{"compound": "B7N3 glass (3.190 g/cm3)", "method": "r2SCAN+rVV10", "remark": "a learned potential made the glass; the glass is under strong stress", "average Born dynamical charge of boron [e]": 0.98, "average Born dynamical charge of nitrogen [e]": -2.29}
{"compound": "Ta-Ti-O glass (cation ratio Ta:Ti = 93:7)", "method": "r2SCAN+rVV10", "remark": "a learned potential made the glass", "average Born dynamical charge of oxygen [e]": -2.52, "average Born dynamical charge of tantalum [e]": 6.28, "average Born dynamical charge of titanium [e]": 5.13}
{"compound": "zirconium yttrium tantalum oxide glass (Zr0.59Y0.31Ta0.1O1.895)", "method": "r2SCAN+rVV10", "remark": "a learned potential made the glass", "average Born dynamical charge of oxygen [e]": -2.53, "average Born dynamical charge of tantalum [e]": 5.94, "average Born dynamical charge of yttrium [e]": 3.93, "average Born dynamical charge of zirconium [e]": 5.05}
{"compound": "Hf12.6Al11.5Si10.7La2.2O54.8N8.2 glass", "method": "r2SCAN+rVV10", "remark": "a learned potential made the glass", "average Born dynamical charge of aluminum [e]": 2.85, "average Born dynamical charge of hafnium [e]": 4.59, "average Born dynamical charge of lanthanum [e]": 4.05, "average Born dynamical charge of nitrogen [e]": -2.45, "average Born dynamical charge of oxygen [e]": -2.10, "average Born dynamical charge of silicon [e]": 3.29}
{"compound": "lead tantalum oxide glass (Pb0.5Ta0.5O1.75)", "method": "r2SCAN+rVV10", "remark": "a learned potential made the glass", "average Born dynamical charge of oxygen [e]": -2.48, "average Born dynamical charge of lead [e]": 3.16, "average Born dynamical charge of tantalum [e]": 5.54}
{"compound": "Al19.8Si19.1O47.7N13.4 glass", "method": "r2SCAN+rVV10", "remark": "a learned potential made the glass", "average Born dynamical charge of aluminum [e]": 2.78, "average Born dynamical charge of nitrogen [e]": -2.11, "average Born dynamical charge of oxygen [e]": -1.82, "average Born dynamical charge of silicon [e]": 3.15}
{"compound": "amorphous Si78La22 oxynitride with 16% N", "method": "r2SCAN+rVV10", "remark": "a learned potential made the glass", "average Born dynamical charge of lanthanum [e]": 3.92, "average Born dynamical charge of nitrogen [e]": -2.21, "average Born dynamical charge of oxygen [e]": -1.89, "average Born dynamical charge of silicon [e]": 3.24}
{"compound": "aluminum silicon potassium boron oxide glass (Al0.28Si0.27K0.25B0.2O1.385)", "method": "r2SCAN+rVV10", "remark": "a learned potential made the glass", "average Born dynamical charge of aluminum [e]": 2.58, "average Born dynamical charge of boron [e]": 2.01, "average Born dynamical charge of potassium [e]": 1.18, "average Born dynamical charge of oxygen [e]": -1.61, "average Born dynamical charge of silicon [e]": 3.00}
{"compound": "Se-Ge-Te glass (25 at.% Ge and 12 at.% Te, balance Se)", "method": "r2SCAN+rVV10", "remark": "a learned potential made the glass", "average Born dynamical charge of germanium [e]": 2.42, "average Born dynamical charge of selenium [e]": -1.03, "average Born dynamical charge of tellurium [e]": 0.35}
{"compound": "Ge-Se-As glass (40 at.% Se and 17 at.% As, balance Ge)", "method": "r2SCAN+rVV10", "remark": "a learned potential made the glass", "average Born dynamical charge of arsenic [e]": -0.45, "average Born dynamical charge of germanium [e]": 1.93, "average Born dynamical charge of selenium [e]": -1.92}
{"compound": "Hf20.5Zr7.6Y5.7Si4.2O40.4N21.7 glass", "method": "r2SCAN+rVV10", "remark": "a learned potential made the glass", "average Born dynamical charge of hafnium [e]": 4.79, "average Born dynamical charge of nitrogen [e]": -3.10, "average Born dynamical charge of oxygen [e]": -2.57, "average Born dynamical charge of silicon [e]": 3.43, "average Born dynamical charge of yttrium [e]": 4.00, "average Born dynamical charge of zirconium [e]": 4.89}
{"compound": "amorphous Al55Si45 oxynitride with 42% N", "method": "r2SCAN+rVV10", "remark": "a learned potential made the glass", "average Born dynamical charge of aluminum [e]": 2.77, "average Born dynamical charge of nitrogen [e]": -2.25, "average Born dynamical charge of oxygen [e]": -1.93, "average Born dynamical charge of silicon [e]": 3.17}
{"compound": "amorphous Zr56Hf44 oxide", "method": "r2SCAN+rVV10", "remark": "a learned potential made the glass", "average Born dynamical charge of hafnium [e]": 5.04, "average Born dynamical charge of oxygen [e]": -2.55, "average Born dynamical charge of zirconium [e]": 5.15}
{"compound": "hafnium niobium yttrium lanthanum oxide glass (Hf0.58Nb0.2Y0.12La0.1O1.99)", "method": "r2SCAN+rVV10", "remark": "a learned potential made the glass", "average Born dynamical charge of hafnium [e]": 5.04, "average Born dynamical charge of lanthanum [e]": 4.39, "average Born dynamical charge of niobium [e]": 5.66, "average Born dynamical charge of oxygen [e]": -2.49, "average Born dynamical charge of yttrium [e]": 4.02}
{"compound": "Hf-La-O glass (cation ratio Hf:La = 91:9)", "method": "r2SCAN+rVV10", "remark": "a learned potential made the glass", "average Born dynamical charge of hafnium [e]": 4.99, "average Born dynamical charge of lanthanum [e]": 4.28, "average Born dynamical charge of oxygen [e]": -2.52}
{"compound": "amorphous As18Ge14Ga6Se62", "method": "r2SCAN+rVV10", "remark": "a learned potential made the glass", "average Born dynamical charge of arsenic [e]": 1.63, "average Born dynamical charge of gallium [e]": 2.42, "average Born dynamical charge of germanium [e]": 2.46, "average Born dynamical charge of selenium [e]": -1.26}
{"compound": "Si20.3Al9.2B6.9Zr1.9O48.1N13.6 glass", "method": "r2SCAN+rVV10", "remark": "a learned potential made the glass", "average Born dynamical charge of aluminum [e]": 2.73, "average Born dynamical charge of boron [e]": 2.10, "average Born dynamical charge of nitrogen [e]": -2.07, "average Born dynamical charge of oxygen [e]": -1.76, "average Born dynamical charge of silicon [e]": 3.19, "average Born dynamical charge of zirconium [e]": 4.36}
{"compound": "Se-Sn glass (13 at.% Sn, balance Se)", "method": "r2SCAN+rVV10", "remark": "a learned potential made the glass", "average Born dynamical charge of selenium [e]": -0.43, "average Born dynamical charge of tin [e]": 2.86}
{"compound": "amorphous Si76B24 oxynitride with 12% N", "method": "r2SCAN+rVV10", "remark": "a learned potential made the glass; the cells have voids", "average Born dynamical charge of boron [e]": 2.08, "average Born dynamical charge of nitrogen [e]": -1.89, "average Born dynamical charge of oxygen [e]": -1.62, "average Born dynamical charge of silicon [e]": 3.19}
{"compound": "Se-Ge-Te-P glass (10 at.% Ge, 7 at.% Te and 5 at.% P, balance Se)", "method": "r2SCAN+rVV10", "remark": "a learned potential made the glass", "average Born dynamical charge of germanium [e]": 2.41, "average Born dynamical charge of phosphorus [e]": 1.73, "average Born dynamical charge of selenium [e]": -0.52, "average Born dynamical charge of tellurium [e]": 1.13}
{"compound": "amorphous Si65La35 oxide", "method": "r2SCAN+rVV10", "remark": "a learned potential made the glass", "average Born dynamical charge of lanthanum [e]": 3.96, "average Born dynamical charge of oxygen [e]": -1.92, "average Born dynamical charge of silicon [e]": 3.27}
{"compound": "tin aluminum gallium oxide glass (Sn0.39Al0.31Ga0.3O1.695)", "method": "r2SCAN+rVV10", "remark": "a learned potential made the glass", "average Born dynamical charge of aluminum [e]": 2.91, "average Born dynamical charge of gallium [e]": 3.00, "average Born dynamical charge of oxygen [e]": -1.98, "average Born dynamical charge of tin [e]": 4.00}
{"compound": "Hf33.8Si4.6O30.8N30.8 glass", "method": "r2SCAN+rVV10", "remark": "a learned potential made the glass", "average Born dynamical charge of hafnium [e]": 4.91, "average Born dynamical charge of nitrogen [e]": -3.23, "average Born dynamical charge of oxygen [e]": -2.67, "average Born dynamical charge of silicon [e]": 3.43}
{"compound": "amorphous Hf55Sc25Al20 oxynitride with 50% N", "method": "r2SCAN+rVV10", "remark": "a learned potential made the glass", "average Born dynamical charge of aluminum [e]": 2.89, "average Born dynamical charge of hafnium [e]": 4.64, "average Born dynamical charge of nitrogen [e]": -3.11, "average Born dynamical charge of oxygen [e]": -2.59, "average Born dynamical charge of scandium [e]": 3.67}